Calculated properties

Q: What does r2SCAN+D3(BJ) give for LiScCl4 (space group P2/m) (remark: without LO-TO splitting)?
A: The highest zone-center phonon frequency is 381 cm-1.

Q: What does AM05 give for Ti4Pt4In2BiSb (space group I-4) (ε_[110] = +4.5%, uniaxial)?
A: The calculated band gap is 0.6 eV.

Task: estimate the r2SCAN+D3(BJ) result for TiZr3SSe7 (space group P3m1).
Answer: volume 24 Å³/atom

Task: estimate the HSE result for Ta3MoSi2C2 (space group P3m1).
Answer: formation energy -0.5 eV/atom

Task: estimate the HISS result for ZrTaAg (space group P4/nmm).
Answer: calculated band gap 0.0 eV

Q: What does GGA-PBEsol give for In5Ni (space group P4/mmm) (remark: without LO-TO splitting)?
A: The highest zone-center phonon frequency is 153 cm-1.

Task: estimate the GGA-PBEsol result for Hf4AuGa (space group I422).
Answer: bulk modulus 135 GPa

Q: What does GGA-PBEsol give for B3N2As (space group I-4m2)?
A: The lowest optical phonon at the zone centre (negative if imaginary) is 255.0 cm⁻¹, the mean lattice thermal conductivity at 300 K is 113.6 W/(m K), the lattice thermal conductivity across the c axis at 300 K is 137.0 W/(m K) and the mean lattice thermal conductivity at 300 K with a single isotope of each element is 118.2 W/(m K).

Task: estimate the r²SCAN result for Sr2Ca2SbBiO (space group I4mm) (ε_[001] = +1%, uniaxial) (remark: doubtful).
Answer: mean electronic relative permittivity 7.805 and long-wavelength refractive index (mean over directions) 2.794

Q: What does optB88-vdW give for In4P2BiSb (space group P3m1)?
A: The formation energy is 0.0 eV/atom.

Task: estimate the r²SCAN result for ordered W0.5Mo0.5Rh (space group Pmm2).
Answer: volume 15 Å³/atom

Task: estimate the PET-OMAD-S (machine-learned potential) result for metacinnabar (HgS) (applied [110]–[001] shear of +2.4%).
Answer: energy relative to the unstrained cell 1.081 meV/atom and shear stress 0.553 GPa